## farringtonite-type MgCo₂P₂O₈, calculated at 600 K
r²SCAN+U results
cubic-to-harmonic force ratio in percent at classical thermal displacements: 19
four-phonon scattering as a percentage of all scattering of heat-carrying phonons: 20
off-diagonal contribution to lattice thermal conductivity in percent: 23